crystal	symmetry	functional	compression modulus [GPa]
rhombohedral In2Ga2AlAs5	#160	PET-OMat-S (machine-learned potential)	55